First-principles data

[r2SCAN+rVV10] dehydrated surface of amorphous SiO2 bearing strained, exposed Si centers and 1.4 free OH groups per square nanometer, reaction Mo(CO)6 → Mo(CO)5* + CO, supercell area of 1.45 nm² (remark: this method missed its lab check on barriers; one patch of a glass that a learned potential made; the slab has a lower form): activation barrier (from the adsorbed state) = 1.31 eV, transition-state energy (relative to the separated reactants) = 0.64 eV
[RPBE//r2SCAN+rVV10] 4H-SiC (0001) surface with all dangling bonds capped by H, reaction Al(CH3)3(g) + H* → Al(CH3)2* + CH4(g) (exchange with a surface group; the two bonds swap partners) at a surface Si atom, surface supercell of 0.98 nm² (remark: not checked against measurements): activation barrier (from the adsorbed state) = 1.82 eV, transition-state energy (relative to the separated reactants) = 2.03 eV, reverse barrier (from the adsorbed products) = 1.83 eV, overall barrier (largest rise from any state to a later one, desorption included) = 2.03 eV
[RPBE//r2SCAN+rVV10] Si(111) covered by 1 ML Cl (one per top Si atom), etch step (*Si)SiCl3 → *SiCl + SiCl2(g) (SiCl2 leaving; once the site has reacted with 2 HCl), cell area 1.15 nm² (remark: r2SCAN+rVV10 missed its lab check on barriers; includes the strain of a crowded layer): activation barrier = -0.21 eV, reverse barrier (from an intermediate) = 0.99 eV, overall barrier (largest rise from any state to a later one, desorption included) = 0.41 eV
[PBE0-D3(BJ) on r2SCAN+rVV10 geometries] amorphous Si3N4, reaction Si-N + H2S → Si-SH + H-N of one molecule with one Si-N bond, at one 1.81 Å bond picked as typical, with the attacked Si bonded to 4 N, and the leaving N to 3 Si at angles of 114° and 125° to the bond (remark: barely checked against measurements; a learned potential made the glass; other bonds change too; probably about 0.2 eV too low, to judge by coupled cluster on molecules; the highest of 2 saddles; includes the molecule's move from another atom, where it may react more easily; a higher saddle may lie on the way): activation barrier (from the molecule's lowest state beside the bond) = 0.99 eV
[r2SCAN+rVV10] Cl-terminated Ge(100)-(2×1) (one Cl per dimer atom), etch step (*Ge)2(*GeCl)GeCl + Br2(g) → (*Ge)2GeBrCl + *GeBrCl (Br2 breaking the Ge-Ge dimer bond), in-plane cell area of 1.28 nm² (remark: this method missed its lab check on barriers; a lower path may exist): activation barrier (from the adsorbed state) = 0.40 eV, transition-state energy (relative to the separated reactants) = 0.19 eV, reverse barrier = 1.20 eV, overall barrier (largest rise from any state to a later one) = 0.40 eV
[r2SCAN+rVV10] anatase-TiO2 (101) surface without adsorbates, reaction Hf(NMe2)3* → Hf(NMe2)2* + NMe2* (further dissociation; following Hf(NMe2)4 → Hf(NMe2)3* + NMe2*; the grafted Hf is bonded to three O of the surface), surface supercell of 1.16 nm² (remark: not checked against measurements): activation barrier = 2.54 eV, reverse barrier = 1.01 eV, overall barrier (largest rise from any state to a later one) = 2.54 eV
[rev-vdW-DF2//r2SCAN+rVV10] 2×1-reconstructed Ge(001), otherwise H-terminated, reaction GeH4(g) → GeH3* + H* (dissociative adsorption; GeH3 goes to the Ge atom and H to the Sn atom) at the two atoms of one dimer (bare Ge and bare Sn), surface supercell of 2.56 nm² (remark: r2SCAN+rVV10 missed its lab check on barriers): activation barrier (from the adsorbed state) = 1.04 eV, transition-state energy (relative to the separated reactants) = 0.74 eV, overall barrier (largest rise from any state to a later one) = 1.04 eV
[rev-vdW-DF2 on r2SCAN+rVV10 geometries] hydrogenated amorphous silicon carbonitride (a-SiCN:H, 39 at.% H, Si36N22C28H54 cell), reaction Si-CH3 + H2 → Si-H + CH4 of one molecule with one Si-CH3 bond, bond with the minimum transition-state energy among those sampled (remark: barely checked against measurements; the glass is a bond-switching model; probably about 0.2 eV too low, to judge by coupled cluster on molecules): activation barrier (from the molecule's lowest state beside the bond) = 2.60 eV
[RPBE//r2SCAN+rVV10] bare AlN(10-10), etch step *NH2 + *NH → *N + NH3(g) (NH3 forming from NH2 and a neighbouring NH; once the site has reacted with 3 HCl), 0.93 nm² cell (remark: not checked against measurements; the initial surface may have a lower form): activation barrier = 2.93 eV, reverse barrier (from the adsorbed products) = 0.33 eV
[r2SCAN+rVV10] hydroxylated monoclinic ZrO2(-111), with 4.5 bridging OH per nm², reaction O-H* + O-Zr(NEtMe)3* → (O)2Zr(NEtMe)2* + HNEtMe (later ligand exchange; following O-H* + Zr(NEtMe)4 → O-Zr(NEtMe)3* + HNEtMe; the grafted Zr is bonded to two O of the surface), 1.33 nm² cell (remark: this method missed its lab check on barriers): activation barrier = 1.16 eV, reverse barrier (from the adsorbed products) = 0.55 eV
[RPBE//r2SCAN+rVV10] Si0.5Ge0.5(100)-(2×1), with one F on each dimer atom, etch step F(g) → F (on the site's own Si), with the surface's Ge-Si (the named bond) parted (the first reaction of F• near the Si-Ge dimer bond of (*Ge)2(*GeF)SiF), bonded neighbors of one Si in the initial state: F (1.59 Å), Ge (2.38 Å), Ge (2.39 Å), Ge (2.46 Å), lateral cell area 1.22 nm² (remark: r2SCAN+rVV10 missed its lab check on barriers; a barrierless path may exist; a lower path may exist; another bond may react more easily; its electronic state is in doubt; one random arrangement of the alloy; semilocal DFT tends to lower or remove radicals' barriers; the etchant has already bound at the start; the saddle may be that of another motion): activation barrier (from the start of the path) = 0.27 eV, transition-state energy (relative to the separated reactants) = -2.43 eV
[ωB97M-V//r2SCAN+rVV10] non-crystalline HfO2 with 6.7 surface OH groups per square nanometer, reaction O-H* + SiMe2(nBu)(NMe2) → O-SiMe2(nBu)* + HNMe2 (SiMe2(nBu)(NMe2) = butyl(dimethylamino)dimethylsilane), supercell area of 1.19 nm² (remark: r2SCAN+rVV10 missed its lab check on barriers; crowded by its periodic images; one patch of a glass that a learned potential made): activation barrier (from the adsorbed state) = 1.26 eV
[r2SCAN+rVV10] bare WC(0001), ending in W, reaction SiMe3(NMe2) → SiC4H12N* + CH3* (SiMe3(NMe2) = (dimethylamino)trimethylsilane), supercell area of 0.88 nm² (remark: this method missed its lab check on barriers; a lower, reacted state exists): activation barrier (from the adsorbed state) = 0.60 eV
[rev-vdW-DF2//r2SCAN+rVV10] bare (100) face of TiN, reaction [C2H3O2]* + MoO2Cl2 → Cl* + [C2H3O2]MoO2Cl* at a full inhibitor layer of acetic acid (bound by AcOH → C2H3O2* + ½ H2; 5.6 per nm²), supercell area of 1.78 nm² (remark: not checked against measurements; from a constrained structure, not a true saddle; the adsorbed precursor is ionized, so this holds only at about one per cell): activation barrier (from the adsorbed state) = 1.16 eV
[r2SCAN+rVV10] bare amorphous Al2O3, reaction HfCl4 → HfCl3* + Cl*, 1.11 nm² cell (remark: this method missed its lab check on barriers; one patch of a glass that a learned potential made): activation barrier (from the adsorbed state) = 0.47 eV, transition-state energy (relative to the separated reactants) = -2.61 eV
[rev-vdW-DF2 on r2SCAN+rVV10 geometries] vitreous Si2N2O, reaction Si-N + H2O → Si-OH + H-N of one molecule with one Si-N bond, arithmetic mean across 3 typical bonds (remark: barely checked against measurements; a learned potential made the glass; probably about 0.2 eV too low, to judge by coupled cluster on molecules; at some sites the attacked bond doesn't fully break; at some sites it includes the molecule's move from another atom, where it may react more easily): activation barrier (from the molecule's lowest state beside the bond) = 2.34 eV